First-principles data

r2SCAN predicts that MgSiO3 (Cm) (under 10 GPa) (remark: doubtful) has a hole effective mass (harmonic mean over directions) of 1.667 m0.

r2SCAN+D4 gives an ultrathin sheet of BiSbSe3 (both in-plane lattice constants changed by +2.25%) a hole effective mass (harmonic mean over directions) of 0.924 m0, an E_strain of 8.081 meV per atom and an average in-plane stress σ_2D (+ tensile, − compressive) of 1.989 N/m.